* rhombohedral Ba3SrSi8 in R32: r2SCAN+rVV10 shear modulus (Hill average) 39.33 GPa, Young's modulus (Hill average) 96.89 GPa, highest zone-centre vibration of the computed cell 381.5 cm⁻¹, energy of mixing from BaSi2 and SrSi2 in the P4332 structure 1.256 meV/atom, Poisson's ratio (Hill average) 0.232, longitudinal speed of sound in a polycrystal 5.267 km/s
* L12 ScIn3 (111) surface in Pm-3m, 7.7 Å thick film: DFT-r2SCAN work function 4.1 eV
* TiO2 in Pnma, (010) surface, 7.5 Å film: DFT-HSE06 calculated smallest direct gap 4.971 eV; vs experimental value: bulk TiO2 (anatase, I41/amd): smallest direct gap = 3.5 eV
* Ni3ZnPt2 in C2/m: DFT-PBE net magnetic moment 0.3 μB/atom
* trigonal Si2CGe (11-20) surface in P3m1, 3.4 Å thick film: DFT-PBEsol mean distance to the nearest neighbour 1.921 Å, distance between the film's outermost nuclei 2.862 Å, shortest distance between two atoms 1.768 Å
* rhombohedral Sc4Zr3O12 in R-3: rigid-ion Morse (force field) elastic constant C44 141.5 GPa, highest zone-centre vibration of the computed cell 860.2 cm⁻¹
* monoclinic Bi4Se4IBr3 in Pm: rev-vdW-DF2 volume 32 Å³/atom
* orthorhombic CsTlP2S6 in Imm2: DFT-PBE (remark: doubtful: it includes the strain energy of another functional's geometry) formation energy -0.5 eV/atom
* B2 HfCo (110) surface in Pm-3m, 8.9 Å thick film: DFT-PBE work function 3.9 eV
* trigonal Ga6AsSb5 in P3m1, V(Sb)⁰ center (site 3 of 5), 36-atom supercell, referenced to the pure elements: DFT (LDA) (remark: doubtful) formation energy 2.6 eV
* cubic Ir3Al in Pm-3m, V(Al)⁰ center, 32-atom supercell, Ir-rich conditions: PET-MAD-S 1.6 (machine-learned potential) formation energy 2.6 eV
* monoclinic Ba2Sn2HfZr3O12 in Cm: DFT-PBEsol energy of mixing from BaSnZr2O6 and BaSnHf2O6 in the Pmm2 structure 0.377 meV/atom